[optB88-vdW//rev-vdW-DF2] the reaction 19/13 ZrAl3(s) + ZrCpCl3(g) → 11/13 Al4C3(s) + AlCl3(s) + 32/13 ZrC(s) + 5/2 H2(g) (remark: this method missed its lab check, putting depositions too far uphill): reaction energy without zero-point or thermal corrections = -3.34 eV, reaction free energy at 200 °C with each gas at 1 bar = -4.19 eV, reaction free energy at 300 °C with each gas at 1 bar = -4.23 eV, reaction free energy at 400 °C with each gas at 1 bar = -4.29 eV